DFT results

monoclinic ordered TiCoSi0.5Ge0.5 (P2_1/m, No. 11), 2 + 2 superlattice
functional: HSEsol
calculated band gap: 0.00 eV